Computed values

| compound | system | method | remark | harmonic wavenumber [1/cm] |
|---|---|---|---|---|
| clean Si(001)-(2×1) surface | band of the antisymmetric stretch of H bonded to two Si (one mode per cell) at the reacting site after the step Si2H6(g) → Si2H5* + H* (at the two atoms of one dimer (bare Si and bare Ge)), cell area 2.4 nm² | rev-vdW-DF2 | the product may have lower forms | 1734 |